Calculated properties

WCu (P4/mmm), neutral Cu_W, -3% biaxial (001) strain, 32-atom supercell, W-rich conditions by optB88-vdW (remark: doubtful: it includes the strain energy of another functional's geometry) → E_f -0.83 eV
orthorhombic BaCl2 (Pnma), (0 1 0) face, d_slab = 9.4 Å by LDA → electron affinity (EA) 2.08 eV
In3AlP2As2 (Cm), (0 1 0) face, d_slab = 10.4 Å by PBEsol → average nearest-neighbor distance 2.473 angstrom, separation of the film's two opposite outermost atomic planes 9.070 angstrom, shortest interatomic distance 2.332 angstrom
gamma-Fe, (0 0 1) face, d_slab = 3.5 Å by MACE-MPA-0 (machine-learned potential) (remark: not the ground state) → surface energy σ 2.15 J m⁻² [observed: Fe (γ, Fm-3m): mean surface energy 2.15 J/m² (high temperature, near melting point)]
TiS2 (Pca21), (1 1 0) face, d_slab = 12.7 Å by r2SCAN → surface energy σ 0.35 J m⁻²
Fe2Ni (Immm) by PBEsol → net spin moment 1.91 μB per atom
Ba3P4 (Fdd2), (010) surface, 4.6 Å film by r2SCAN → average nearest-neighbor distance 2.629 angstrom, separation of the film's two opposite outermost atomic planes 2.979 angstrom, shortest interatomic distance 2.256 angstrom
NbWO4 (I-4m2) by RPBE → density of states within about 0.2 eV of the Fermi energy 0.245 states/eV per atom
Ta3Nb2N5 (Amm2), S substituting for N (site 2 of 5), 10% S by r2SCAN → lattice constant a 2.917 angstrom, lattice parameter b 2.979 angstrom, unit-cell parameter c 25.99 angstrom, average distance from the dopant site to its 6 nearest neighbors 2.346 angstrom, ΔV_atom/V_atom 4.458 %
RhPt (R-3m), (11-20) face, d_slab = 5.5 Å by PET-OMAD-S (machine-learned potential) → surface energy σ 2.48 J m⁻²
Mg5S4Te (R-3m), (11-20) face, d_slab = 7.5 Å by PBEsol → ionization energy 4.68 eV
CoNi3Si8 (Pm-3m), Ge_Si, sublattice concentration 1/16 by SevenNet-l3i5 (machine-learned potential) → substitution energy 0.39 eV
WHf3O8 (C222) by MACE-MPA-0 (machine-learned potential) → bulk modulus K 159 GPa
SnSi4C5 (R3m), neutral V_Si (site 2 of 4), calculated in a cell of 40 atoms by PBEsol (remark: doubtful) → total spin moment ms of the cell 0.231 μB, largest single-site spin moment (m_max) 0.094 μB
BiPd (P63/mmc), (11-20) face, d_slab = 4.3 Å by PBEsol → surface energy σ 0.68 J m⁻²
BiTeI (P3m1), atomically thin sheet, number of layers: 3 by r2SCAN+D3(BJ) (remark: doubtful) → ionization energy 4.90 eV